Simulation summary

With hybrid DFT (HSE06), we obtain for Mg-Ge co-doped wurtzite GaN with 4.17% Mg and 4.17% Ge on the cation sites (stress-free, Ga$_{44}$Mg$_{2}$Ge$_{2}$N$_{48}$ SQS supercell, one configuration) (remark: this method missed its lab check) a calculated band gap (counting any defect levels) of 3.15 eV.

Calculations on an O atom (bonded to 2 In and 2 Ga; 3.26 Å from the defect) at interstitial H (charge +1; as a hydroxyl; nearest metals Zn at 2.4 Å, Zn at 2.4 Å, Zn at 2.4 Å, Ga at 2.4 Å and In at 2.7 Å) in a-InGaZnO$_{4}$ (low density, 5.53 g/cc) with DFT (r2SCAN) (remark: not checked against measurements; a learned potential made the glass; without the cell's charged background, about 0.2 eV higher per unit of positive charge; with the core hole its sign may differ) yield an initial-state O 1s binding-energy shift (relative to its element's mean in the defect-free film) of 0.88 eV and an initial-state O 1s binding-energy shift (relative to the same atom without the defect) of 0.01 eV.